Calculations on a two-dimensional (2D) nanosheet of GaInSe3 (Cmc21) (1L) with r²SCAN+D3(BJ) yield an E_vac − E_CBM of 4.62 eV.
With DFT-LDA, we obtain for a neutral Rb vacancy in RbAuZnS2 (Cmme) (30-atom cell, from the pure elements) (remark: doubtful: it includes the strain energy of another functional's geometry) an E_f of 3.53 eV.
Calculations on InAu5Sb2 (P21/m) with HSE yield a DOS within ~0.4 eV of EF of 0.298 states/eV per atom.
With HSE, we obtain for the neutral point defect V(W) (site 2 of 2) in CuInO8W2 (P2) (24-atom supercell, elemental reference states) an E_f of 13.80 eV.
With HSE, we obtain for B4CaNb (P6/mmm) (remark: doubtful: it includes the strain energy of another functional's geometry) a ΔHf of -0.56 eV atom⁻¹.
With GGA-PBEsol, we obtain for a (110) film of HfTi2Se (about 10 Å thick (on the ordered crystal's own axes), with V for the outermost Ti) a workfunction of 3.63 eV.
Calculations on the (110) surface of Y2PtAg (P4/mmm) (5.0 Å film) with r²SCAN yield an average nearest-neighbour interatomic distance of 2.830 angstrom, a film thickness (nucleus to nucleus) of 2.555 angstrom and a smallest interatomic separation of 2.789 angstrom.
With r²SCAN, we obtain for a two-dimensional (2D) nanosheet of NbS8W3 (Pm) (2L) a DOS within ~0.2 eV of EF of 0.273 states/eV per atom.
Calculations on MgSn2 (C2/m) with r²SCAN yield a ΔHf of 0.04 eV atom⁻¹.
Calculations on Cu2Zn3 (Fdd2) with vdW-DF-cx yield a computed bandgap energy of 0.00 eV.
Calculations on the point defect Cl(Br) in hexagonal Br3La (1 out of 18) with r²SCAN yield an a-axis lattice constant of 8.030 angstrom, a unit cell dimension c of 4.503 angstrom, an average bond length at the dopant site (11 nearest neighbors) of 3.435 angstrom and a lattice volume change on a per-atom basis of -0.812 %.
With r²SCAN, we obtain for the point defect Ti(V) in Al6NbV (P4/mmm) (1 out of 4) a DOS within ~0.4 eV of EF of 0.235 states/eV per atom.